DFT results

crystal, symmetry, case, theory, remark, "step-step interaction coefficient A (energy per unit length A/w², terrace width w) [meV Å]"
cubic rhodium metal, "Fm-3m, #225", "[001] step on the (110) surface, unreconstructed, one layer high", PBEsol, not checked against measurements; not converged with the slab's thickness or the k-mesh; not resolved from the numerical error, 100